Calculated properties

With r2SCAN meta-GGA, we obtain for NaSrFe$_{4}$As$_{4}$ (sodium strontium iron arsenide) (space group Cmmm) a calculated band gap of 0.00 eV.
With r²SCAN+rVV10, we obtain for Lu$_{2}$AsTe (space group R$\bar{3}$m) a calculated density of 9.28 g/cm3, a formation energy with respect to competing phases of 26 meV per atom, a cohesive energy per atom of 5.27 eV per atom and a D(E$_{F}$) of 0.34 per eV per atom.
Calculations on Fe$_{2}$Ni$_{5}$Ga intermetallic (space group Cmmm) with r2SCAN meta-GGA yield a root mean square Fermi velocity of 4.02 10⁵ m/s, an a-axis plasma energy ħω_p of 5.05 eV, a b-axis plasma frequency of 5.15 eV and a plasma frequency along the c axis of 5.09 eV.
Calculations on B$_{2}$CCaRh$_{2}$ (space group I4/mmm) with r2SCAN meta-GGA yield an E$_{f}$ of -0.46 eV per atom.
Calculations on Ti3Ga2N (space group P4132) with GGA-PBEsol yield an E$_{f}$ of -1.02 eV per atom.
With HSE06 (on a learned potential's structures, which DFT didn't relax again where its forces were small, with any size correction from that potential's own relaxations, and in HSE06's lattice), we obtain for MgVO$_{3}$ (magnesium vanadium oxide) (space group Cmcm) (remark: here with no correction for the supercell's size) a copper interstitial migration energy along the most favorable pathway (HSE06) of 0.164 eV.
With r²SCAN+rVV10, we obtain for Er$_{2}$Mg$_{3}$In$_{3}$ intermetallic (space group Pmmm) a G of 39 GPa and a Young modulus of 96 GPa.
With r2SCAN meta-GGA, we obtain for Zr$_{2}$Pd$_{2}$Au intermetallic (space group Cmcm) a calculated density of 10.74 g/cm3, a formation energy with respect to competing phases of 38 meV per atom, a cohesive energy per atom of 5.30 eV per atom and a D(E$_{F}$) of 0.58 per eV per atom.
With evGW0, we obtain for NaCl-type MgSe a calculated band gap of 3.64 eV. Measurements on MgSe (zinc blende, F-43m) find a band gap of 4.05 eV (300 K).
Calculations on Sr as a dilute alloying solute in HfRhSi (hafnium rhodium silicide) (space group Pnma) with r2SCAN meta-GGA yield a Sr solution energy E$_{sol}$ of 1.36 eV, an enthalpy of dissolution per Sr atom at saturation of 2.20 eV and a Sr impurity relaxation volume Ω$_{rel}$ of 10.8 Å3.
Calculations on the stannite-type CdCu$_{2}$Se$_{4}$Sn(0 0 1) surface with RPBE yield an E$_{surf}$ of 0.06 J m-2.
Calculations on Lu$_{17}$Al$_{6}$TaO$_{36}$ (lutetium aluminum tantalum oxide) (space group P1) with r2SCAN meta-GGA yield a K$_{0}$ of 178 GPa.